At the r2SCAN with semicore states level, a Zn atom (bonded to 4 O at 1.89 to 2.12 Å) in amorphous InGaZnO4 (cooled at 270 K/ps) (defect-free, quenched sample 1) (remark: such values missed their lab check; a learned potential made the glass) shows a ⁶⁷Zn C_Q of 25.3 MHz.

According to transition-state theory on HSE06-D3(BJ)//r2SCAN+rVV10, the reaction [C2H3O2]* + MoCl5 → Cl* + [C2H3O2]MoCl4 at a full inhibitor layer of acetic acid (bound by AcOH + OH* → C2H3O2* + H2O; 0.7 per nm²) on methylated amorphous SiO2 (a model of SiOCH), with 2.8 Si-CH3 and 1.4 OH per nm² (1.45 nm² cell, gas at 10 Pa) (remark: not checked against measurements; from a constrained structure, not a true saddle; one patch of a glass that a learned potential made; the slab may have a lower form; with estimated vibrations) has an Arrhenius activation energy at 400 °C, relative to the adsorbed state of 1.27 eV, a decadic logarithm of the rate coefficient in s⁻¹ for reaction out of the adsorbed state at 400 °C of 2.3, a decadic logarithm of the reverse reaction rate constant, k in s⁻¹, at 400 °C of 5.5 and a log10 of the reaction probability at 400 °C of -10.4.

According to r2SCAN + transition-state theory with a kT/h prefactor, a C dangling bond (backed by three Si) near the interface of SiO2 on the polar faces of 4H-SiC (model 3) (0.7 Å into the 4H-SiC from interface 2, the C face, (000-1), of 4H-SiC against SiO2, total charge 0, reaction: C• + H2 → C-H + H) (remark: one path at one site in one model; the same calculation in HSE06 missed its lab check) has a base-10 logarithm of the zero-point-corrected forward rate in s⁻¹ at 125 °C of 10.5 and a base-10 logarithm of the zero-point-corrected forward rate in s⁻¹ at 400 °C of 11.7.

According to transition-state theory on r2SCAN+rVV10, the reaction Hf(NEtMe)4 → C12H31HfN4* + H* (by C-H scission, on the surface's metal atoms; Hf(NEtMe)4 = tetrakis(ethylmethylamido)hafnium) on (0001) face of ruthenium with atomic oxygen adsorbed in one of every four hcp hollows (2×2 periodicity) (1.01 nm² cell, gas at 10 Pa) (remark: this method missed its lab check on sticking probabilities; assumes that the H is carried off; crowded by its periodic images; with estimated vibrations) has a log10 of the net rate per site in s⁻¹ at 150 °C, for this reaction in the absence of competing ones of 4.1, a log10 of the net rate per site in s⁻¹ at 250 °C, for this reaction in the absence of competing ones of 4.1, a log10 of the net rate per site in s⁻¹ at 350 °C, for this reaction in the absence of competing ones of 4.0 and a log10 of the net rate per site in s⁻¹ at 450 °C, for this reaction in the absence of competing ones of 4.0.

At the ωB97M-V//r2SCAN+rVV10 level, the reaction HfCp(NMe2)3 → Hf(C5H5)(NMe2)2* + NMe2* (dissociative adsorption) on bare HfO2(-111) in the monoclinic phase (1.31 nm² cell) (remark: r2SCAN+rVV10 missed its lab check on barriers; a higher saddle may lie on the way; the saddle covers only a later part of the step; the saddle may be that of another motion) shows an apparent activation energy (TS relative to the separated reactants) of -2.26 eV and a barrier for the reverse reaction of 1.02 eV.

At the rev-vdW-DF2 level, the band of the antisymmetric C-H stretch of CH3 bonded to N (6 modes per cell) at the reacting site after the step Si-H* + Hf(NEtMe)4 → Si-Hf(NEtMe)3* + HNEtMe on H-terminated Si(111) (one H per surface Si atom) (1.2 nm² cell) (remark: the product may have lower forms) shows an intensity-weighted harmonic frequency ΣI_iω_i/ΣI_i of 2932 cm-1.